Simulation summary

Q: What does r2SCAN+rVV10 give for CsZn4Ga5Te3Se9 in P1?
A: The formation energy from the elements is -0.8 eV per atom.